Formula	Space group	Case	Functional	Remark	Defect formation energy [eV]
Cd₆ZnSe₃Te₄	P1, no. 1	neutral Te self-interstitial (Teᵢ), 28-site supercell, all Δμ = 0 relative to the elemental phases	r2SCAN+SOC	doubtful: it includes the strain energy of another functional's geometry	1.89
Au₄In₇Bi	P-43m, no. 215	neutral In monovacancy (V_In) (site 2 of 3), 24-site supercell, all Δμ = 0 relative to the elemental phases	r2SCAN	-	1.02